A Co substitutional on Pd (4-fold site) in Pd₂Si (space group P31m) (1 in 18) was studied in DFT (LDA) (remark: doubtful: it includes the strain energy of another functional's geometry), where its substitution energy equals 0.58 eV.

A Hg substitutional on Zn in CaCu₈Zn₄ (space group C2/m) (1 in 8) was studied in DFT-HSE06, where its substitution energy equals 0.52 eV.

A Ga substitutional on Al (9-fold site) in PdAl₃ (space group Pnma) (1 in 24) was studied in WC (remark: doubtful: it includes the strain energy of another functional's geometry), where its substitution energy equals 0.15 eV.

Within optPBE-vdW, a Sb substitutional on P (site 1 of 6) in Ga₇P₆As (space group Cm) (1 in 12) is found to have a substitution energy of 0.96 eV.

Li substituting for Mg in MgZrRuRh (space group P4mm) (1 in 8) was studied in r2SCAN+rVV10 (remark: doubtful: it includes the strain energy of another functional's geometry), where its substitution energy equals 1.11 eV.

A Co substitutional on Fe in FeIr₂Pt (space group I4̄m2) (1 in 8) was studied in r2SCAN+rVV10 (remark: doubtful: it includes the strain energy of another functional's geometry), where its substitution energy equals 0.47 eV.

A Mg substitutional on In (next to 3 P and 1 Sb) in In₂GaP₂Sb (space group Cm) (1 in 12) was studied in PBEsol+D3 (remark: doubtful: it includes the strain energy of another functional's geometry), where its substitution energy equals -0.50 eV.

Within DFT-r2SCAN, Sb substituting for Mo (site 2 of 2) in β-MgMoO4 (space group C2/m) (1 in 4) is found to have a substitution energy of 6.12 eV.

Pb substituting for Sn in Sc3BSn (space group R-3m) (1 in 7) was studied in DFT-r2SCAN, where its substitution energy equals 0.29 eV.

Within SCAN+rVV10, Ta substituting for Ca in Ca2Zn7Al (space group P-4m2) (1 in 8) (remark: doubtful: it includes the strain energy of another functional's geometry) is found to have a substitution energy of 2.68 eV.

A Ge substitutional on Cu in η-Ti₄Cu₂O (1 in 8) was studied in DFT-PBEsol, where its substitution energy equals -1.12 eV.

Within DFT-PBEsol, a Mn substitutional on Cu in TiCu₂Al (space group P6₃/mmc) (1 in 16) is found to have a substitution energy of 0.38 eV.

Within DFT-HSE06, a Ti substitutional on Hf in HfIrAl₅ (space group P4/mmm) (1 in 4) is found to have a substitution energy of 0.23 eV.

Within DFT-HSE06, a Ca substitutional on Bi in GeBi₂Te₄ (space group R3̄m) (1 in 8) (remark: doubtful: it includes the strain energy of another functional's geometry) is found to have a substitution energy of -2.21 eV.

Within DFT-PBEsol, a Ni substitutional on Zn in SrPtZn (space group P6̄m2) (1 in 8) (remark: doubtful) is found to have a substitution energy of 0.85 eV.

Within vdW-DF2, Cd substituting for Al in In4AlSb5 (space group I-4) (1 in 4) (remark: doubtful: it includes the strain energy of another functional's geometry) is found to have a substitution energy of 0.84 eV.